Calculated properties

With r2SCAN meta-GGA, we obtain for a (001)-oriented surface of monoclinic LaIrO4 (P21/c) (11.1 Å film) a density of states N(E) averaged over approximately EF ± 0.2 eV of 0.534 states/eV per atom.
With DD-RSH-CAM, we obtain for rhombohedral SrBi2Al2O7 (R32) a computed maximum gap around the Fermi energy of 6.050 eV and a computed HOMO-LUMO gap of 6.050 eV.